Simulation summary

Crystal	Symmetry	observed	Method	Electronic contribution to the dielectric constant from r2SCAN
Li5BiO5 (lithium bismuth oxide)	No. 2	-	r²SCAN	3.51
Bi2Ti4O11	C2/c	-	r²SCAN	5.92
zincblende CuI	-	electronic permittivity 5.5 (zincblende)	r²SCAN	5.70
CaMgZnN2	P3m1	-	r²SCAN	6.07